Calculated properties

## LuCuO3 (space group P-1)
r2SCAN+U results
formation energy: -2.27 eV/atom

## trigonal Sr2LaMn2FeO9 (space group P-3c1)
r2SCAN+U results
volume: 11.4 Å³/atom

## Ni6O5(OH)2 (space group R-3m)
r2SCAN+U+rVV10 results
volume: 8.5 Å³/atom

## trigonal Sc4MoB4O3 (space group P-3m1)
r2SCAN results
density: 5.02 g/cm³
energy above competing phases: 112 meV/atom
cohesive energy: 6.53 eV/atom
states at Fermi level: 0.30 per eV per atom

## orthorhombic Mn2Fe2AlB4(010) slab (space group Immm)
PBEsol results
work function: 4.22 eV

## tetragonal ordered Mg0.25Zn0.75S (space group P-4m2)
r2SCAN results
density: 3.56 g/cm³
cohesive energy: 3.38 eV/atom

## monoclinic CoTi3Se6S2 (space group C2/m)
r2SCAN+rVV10 results
density: 5.01 g/cm³
energy above competing phases: 78 meV/atom
cohesive energy: 4.55 eV/atom
states at Fermi level: 0.33 per eV per atom

## Mg3Au2Al5 (space group P-1)
r2SCAN results
formation energy: -0.30 eV/atom

## monoclinic Rb2SrBeH6 (space group P21)
r2SCAN results
density: 2.79 g/cm³
energy above competing phases: 28 meV/atom
cohesive energy: 2.54 eV/atom

## SrMg4O5 (space group I4)
r2SCAN+rVV10 results
density: 3.84 g/cm³
cohesive energy: 5.17 eV/atom

## monoclinic ZnCr2O2(PO4)2 (space group P21/c)
r2SCAN+U results
formation energy: -2.20 eV/atom

## orthorhombic RuReO4(101) slab (space group Pnc2)
r2SCAN results
surface energy: 1.66 J/m2

## monoclinic La2Ge2VN5 (space group C2/c)
r2SCAN results
volume: 16.4 Å³/atom

## monoclinic LiY (space group P21/m)
r2SCAN results
remark: the magnetic order is undecided
magnetic moment: 0.14 μB/atom

## rhombohedral Zr2Nb4Mn7(10-11) slab (space group R-3m)
r2SCAN results
surface energy: 2.04 J/m2

## trigonal YCuS2 (space group P3m1)
r2SCAN results
calculated least direct gap: 2.25 eV